free-standing ZrO2 slab (parent phase: polar orthorhombic Pca21, orientation: (101), cation layers: 7), polar axis c, bare by r²SCAN+rVV10 (remark: not checked against measurements; it may have no barrier to the lower form; only metastable) -> avg. cation Bader charge, cation layer no. 1 from positive polar face 2.57 e, avg. cation Bader charge, cation layer no. 2 from positive polar face 2.64 e, avg. cation Bader charge, cation layer no. 3 from positive polar face 2.67 e, avg. cation Bader charge, cation layer no. 4 from positive polar face 2.68 e, avg. cation Bader charge, cation layer no. 5 from positive polar face 2.69 e, avg. cation Bader charge, cation layer no. 6 from positive polar face 2.67 e
freestanding HfO2 membrane with (112) faces and 8 cation layers, derived from the tetragonal P42/nmc polymorph, indexed on a 3.6 × 3.6 × 5.2 Å cell, with 1 × (O replaced by 2 Cl) on each face per 36 Å² cell by r²SCAN+rVV10 (remark: not checked against measurements; it may have no barrier to the lower form; only metastable) -> average Bader charge on the cations of cation plane 1, counting inwards from the surface (mean of the two sides) 2.58 e, average Bader charge on the cations of cation plane 2, counting inwards from the surface (mean of the two sides) 2.64 e, average Bader charge on the cations of cation plane 3, counting inwards from the surface (mean of the two sides) 2.68 e, average Bader charge on the cations of cation plane 4, counting inwards from the surface (mean of the two sides) 2.67 e
freestanding Hf0.5Zr0.5O2 membrane with (001) faces and 6 cation layers, derived from the tetragonal P42/nmc polymorph, indexed on a 3.6 × 3.6 × 5.2 Å cell, Hf and Zr in alternate planes, 2×1 cell, bare by r²SCAN+rVV10 (remark: not checked against measurements; it may have no barrier to the lower form; only metastable) -> average Bader charge on the cations of cation plane 1, counting inwards from the surface (mean of the two sides) 2.60 e, average Bader charge on the cations of cation plane 2, counting inwards from the surface (mean of the two sides) 2.66 e, average Bader charge on the cations of cation plane 3, counting inwards from the surface (mean of the two sides) 2.67 e